Crystal	Space group	Method	Result
lithium nitridoferrate(III)	Ibam	DFT-r2SCAN	pressure coefficient of the band gap dE_g/dP -3.5 meV/GPa; calculated hydrostatic deformation potential of the gap (dE_g/dlnV) 0.32 eV; calculated direct-gap volume deformation potential a_V 0.69 eV; d ln M/d ln V 0.55; bulk modulus of elasticity 93.6 GPa
Rb₂V₄O₉	P4₂/m	r²SCAN+U	Rb-site V_zz 0.78 ×10²¹ V/m²; asymmetry parameter of the electric field gradient at Rb 0.40; magnitude of e²qQ/h at the Rb site 2.53 MHz; highest NQR transition frequency for Rb 1.30 MHz; V-site V_zz 7.08 ×10²¹ V/m²; asymmetry parameter of the electric field gradient at V 0.14
Ca2NiIr3	R-3m	DFT-r2SCAN	stiffness matrix element C11 278 GPa; stiffness matrix element C12 154 GPa; stiffness matrix element C13 88.7 GPa; stiffness matrix element C33 244 GPa; stiffness matrix element C44 62.8 GPa; stiffness matrix element C14 8.3 GPa
CdAsSe₂Cl	C2/m	r²SCAN+rVV10	n(Cd 4d) per atom summed over filled states 10; occupied Cd 4d band center relative to the valence band maximum -8.13 eV; n(As 4s) per atom summed over filled states 1.9; occupied As 4s band center relative to the valence band maximum -10.20 eV; n(As 4p) per atom summed over filled states 2.7; n(Se 4p) per atom summed over filled states 4.5